First-principles data

Calculations on a neutral molybdenum vacancy (site 1 of 5) in TaWMo14 (space group P4/mmm, no. 123) (calculated in a cell of 32 atoms) with r2SCAN+SOC yield a density of states within about 0.4 eV of the Fermi level of 0.568 states/eV per atom.
With PBEsol+DMFT, we obtain for the (100) facet of La2Cu2O5 (space group C2/m, no. 12) (12.2 Å thick film) a largest lasting moment of a d shell in the paramagnet of 0.415 μB, a largest instantaneous moment of a d shell of 0.912 μB and a mass enhancement of the quasiparticles of 1.944.
With optB88-vdW, we obtain for silver incorporated on the gold sublattice in Mg3Au (space group P31m, no. 157) (site fraction 1/18) a density of states within about 0.4 eV of the Fermi level of 0.282 states/eV per atom.
Calculations on the (001) facet of LaRhSi (space group P213, no. 198) (9.5 Å thick film) with DFT-PBEsol yield a work function of 3.30 eV.
Calculations on N substituting for P (site 1 of 8) in Ga5Al3P8 (space group Pm) (1 in 16) with DFT-HSE06 yield a theoretical widest gap near the Fermi level of 1.238 eV and a theoretical gap between filled and empty levels of 1.238 eV.
Calculations on Hf5Fe4Cu (space group P4/mmm) with MACE-MPA-0 (machine-learned potential) yield a formation energy of -0.28 eV/atom.
Calculations on InSnSb (space group R3m) with r2SCAN+SOC yield a formation energy of 0.01 eV/atom.
With HSEsol, we obtain for a film, in (100) orientation, of Au2Ag3 (~10 Å thick, outermost Ag replaced by Cd) a work function of 4.55 eV.
With DFT (LDA), we obtain for lead incorporated on the germanium sublattice (site 4 of 12) in ordered Ge0.75Si0.25 (space group R3m, no. 160) (site fraction 1/36) (remark: doubtful: it includes the strain energy of another functional's geometry) a substitution energy of 1.08 eV.
With revTPSS, we obtain for Cs2HfCl4Br2 (space group C2/m, no. 12) (remark: doubtful: it includes the strain energy of another functional's geometry) a formation energy of -1.97 eV/atom.
With r2SCAN+rVV10, we obtain for a neutral germanium vacancy (site 2 of 13) in SnGe13 (space group P1, no. 1) (calculated in a cell of 28 atoms) a density of states within about 0.4 eV of the Fermi level of 0.186 states/eV per atom.
Calculations on Sr2CaSnTe4 (space group P2/m) with DFT-r2SCAN yield a lattice constant a of 8.030 Å, a lattice constant b of 4.631 Å and a lattice constant c of 8.046 Å.
With DFT-HSE06, we obtain for Au substituting for Ni in Ir2CoNiAl4 (space group P4/mmm) (1 in 4) a density of states within about 0.4 eV of the Fermi level of 0.210 states/eV per atom, a spin polarisation near the Fermi level of 30.80 %, a net spin moment of the cell of 4.407 μB and a largest spin moment on one atom of 1.483 μB.
Calculations on Rb2PdF3Br (space group Amm2, no. 38) with DFT-r2SCAN yield a lattice constant a of 3.861 Å, a lattice constant b of 10.30 Å, a lattice constant c of 7.949 Å, a density of 4.354 g/cm³, a mean distance to the nearest neighbour of 2.284 Å and a shortest distance between two atoms of 1.975 Å.
Calculations on CrF5 (space group Pbcm, no. 57) with DFT-HSE06 yield a theoretical gap between filled and empty levels of 2.916 eV and a largest spin moment on one atom of 1.022 μB.
Calculations on a neutral carbon vacancy (next to 2 Hf, 3 Nb and 1 W) in HfNb4WC4 (space group P-1, no. 2) (calculated in a cell of 30 atoms) with DFT-r2SCAN yield a density of states within about 0.4 eV of the Fermi level of 0.403 states/eV per atom.
With DFT-r2SCAN, we obtain for Ti3TaAl2N2 (space group P3m1) a lattice constant a of 2.980 Å and a lattice constant c of 13.77 Å.
With DFT-PBEsol, we obtain for Zr8PdPt7Sn2Ge2Si4 (space group Cm, no. 8) a hole mass (harmonic mean over directions) of 0.475 m_e and an energy of mixing from Zr4Pt4SnGeSi2 and Zr4Pd4SnGeSi2 in the Pm structure of 1.697 meV/atom.
Calculations on a (10-11) film of BaFe2H6 (about 9 Å thick (on the ordered crystal's own axes)) with vdW-DF-cx yield a work function of 3.38 eV.
With LAK, we obtain for sodium incorporated on the magnesium sublattice in MgVO2 (space group I41/amd, no. 141) (site fraction 1/8) a theoretical widest gap near the Fermi level of 1.409 eV and a theoretical gap between filled and empty levels of 0.000 eV.
With r2SCAN+rVV10, we obtain for a neutral tin-on-titanium antisite in Ba2SnTiO6 (space group Fm-3m, no. 225) (calculated in a cell of 40 atoms) a theoretical widest gap near the Fermi level of 3.035 eV and a theoretical gap between filled and empty levels of 3.035 eV.
Calculations on Sr substituting for K in K2TaNbO6 (space group Imm2) (1 in 8) with DFT-HSE06 yield a theoretical widest gap near the Fermi level of 3.233 eV and a theoretical gap between filled and empty levels of 0.000 eV. Measurements on undoped KTa0.5Nb0.5O3 (alloy) find a band gap of 3.6 eV.
With rMS-RPBEl, we obtain for chromium incorporated on the palladium sublattice (site 2 of 2) in alpha-NbPd3 (site fraction 1/27) (remark: doubtful: it includes the strain energy of another functional's geometry) a substitution energy of 1.15 eV.
With MVS, we obtain for a neutral Co vacancy in Ti4CoPd (space group P4/mmm) (24-atom cell) a density of states within about 0.4 eV of the Fermi level of 0.800 states/eV per atom, a spin polarisation near the Fermi level of 1.14 %, a net spin moment of the cell of 0.393 μB and a largest spin moment on one atom of 1.238 μB.